Calculated properties

Calculations on orthorhombic PdPtRhHf (Pmmm) with r2SCAN yield an electron-phonon coupling constant λ of 0.310 and an electrons' mean free path at 300 K of 7.712 nm.
Calculations on tetragonal RhRu$_{2}$ (I4/mmm) with r2SCAN (remark: doubtful) yield an electron-phonon coupling constant λ of 0.538.
With r2SCAN, we obtain for monoclinic VTa$_{2}$CN$_{2}$ (Cm) an electron-phonon coupling constant λ of 0.434 and an electrons' mean free path at 300 K of 3.560 nm.
Calculations on cubic AlYLaMg (F$\bar{4}$3m) with r2SCAN yield an electron-phonon coupling constant λ of 0.298 and an electrons' mean free path at 300 K of 4.441 nm.
Calculations on orthorhombic Ti$_{2}$CN (Pmma) with r2SCAN yield an electron-phonon coupling constant λ of 0.973 and an electrons' mean free path at 300 K of 2.989 nm.
With r2SCAN, we obtain for orthorhombic Al$_{2}$GaZnLa (Imm2) an electron-phonon coupling constant λ of 0.278 and an electrons' mean free path at 300 K of 11.05 nm.
With PBEsol, we obtain for HfTa2W3 (Cmm2) (on the lattice of TiTa2W3) an electron-phonon coupling constant λ of 1.128 and an electrons' mean free path at 300 K of 4.721 nm.
With r2SCAN, we obtain for orthorhombic HfSc$_{2}$N$_{2}$ (Immm) an electron-phonon coupling constant λ of 0.473 and an electrons' mean free path at 300 K of 4.782 nm.
Calculations on BeTa (Cmcm) (on the lattice of BeZr) with PBEsol yield an electron-phonon coupling constant λ of 1.147 and an electrons' mean free path at 300 K of 1.685 nm.
With PBEsol, we obtain for trigonal GeSi$_{2}$C$_{2}$Sn (P3m1) (strained +3.6% in shear between [1$\bar{1}$00] and [11$\bar{2}$0]) (remark: doubtful: the k-mesh, or the interpolation on it, may be too coarse) an electron-phonon coupling constant λ of 0.340.
Calculations on orthorhombic Al$_{3}$Cu$_{2}$ZnZr$_{2}$Sc (Amm2) with PBEsol (remark: doubtful) yield an electron-phonon coupling constant λ of 0.198 and an electrons' mean free path at 300 K of 6.636 nm.
Calculations on cubic Ti$_{3}$MgC (Pm$\bar{3}$m) with r2SCAN yield an electron-phonon coupling constant λ of 0.295 and an electrons' mean free path at 300 K of 4.570 nm.